DFT results

ordered MgS<sub>0.5</sub>Se<sub>0.5</sub> [I-42d], -2% (001) biaxial strain by r2SCAN => lowest optical phonon at the zone centre (negative if imaginary) 92.22 cm⁻¹, mean lattice thermal conductivity at 300 K 14.04 W/(m K), lattice thermal conductivity across the c axis at 300 K 13.87 W/(m K), lattice thermal conductivity along the c axis at 300 K 14.39 W/(m K), mean lattice thermal conductivity at 300 K with a single isotope of each element 14.78 W/(m K)
In<sub>4</sub>As<sub>2</sub>PSb [I-4] by HSE06 => theoretical band gap 0.47 eV
Ti3Pd3GeSi2 [P-62m] by HSE06 (remark: doubtful: it includes the strain energy of another functional's geometry) => energy of formation -0.87 eV per atom
ordered Sc<sub>0.2</sub>Al<sub>0.8</sub>N [I-4m2], -1.5% [100] uniaxial strain by PBEsol => volume 11.1 Å³ per atom
W<sub>4</sub>SiC<sub>3</sub> [Fmm2] by OFR2 => volume 11.7 Å³ per atom
InGaS2 [Ima2] by PBEsol => theoretical band gap 0.62 eV
Na<sub>3</sub>TeO<sub>4</sub>Cl [P-43m] by MACE-MPA-0 (machine-learned potential) => shear modulus (Hill average) 6.29 GPa, Young's modulus (Hill average) 17.58 GPa, elastic constant C11 42.97 GPa, elastic constant C12 21.66 GPa, elastic constant C44 4.35 GPa, Poisson's ratio (Hill average) 0.398
Rh3NiGa2 [P-3m1], +2.25% shear strain between [0001] and [11-20] by rVV10 => density of states within about 0.2 eV of the Fermi level 0.833 states/eV per atom, spin polarisation near the Fermi level -40.58 %, largest spin moment on one atom 0.663 μB
CuGdO<sub>2</sub> [P6<sub>3</sub>/mmc], under 1.5 GPa by EV93 => largest spin moment on one atom 6.734 μB
ordered GaSe<sub>1.75</sub>S<sub>0.25</sub> [P1] by MS0 => mean electron mass 0.26 electron masses
B<sub>3</sub>N<sub>2</sub>P [Imm2] by PBEsol => transverse speed of sound in a polycrystal 8.711 km/s, elastic Debye temperature 1446 K
InScS<sub>2</sub> [R-3m] by r2SCAN0 => volume 22.7 Å³ per atom
ZnZr<sub>2</sub>N [P6<sub>3</sub>/mmc] by HSE06 (remark: doubtful: it includes the strain energy of another functional's geometry) => energy of formation -1.04 eV per atom
SnSr<sub>2</sub> [Fm-3m] by PET-MAD-S 1.6 (machine-learned potential) => energy of formation -0.73 eV per atom
Ru<sub>5</sub>Ge [P2/m] by r2SCAN => energy of formation 0.09 eV per atom
Cu<sub>5</sub>CaSi [P4/mmm] by HSE06 => theoretical band gap 0.00 eV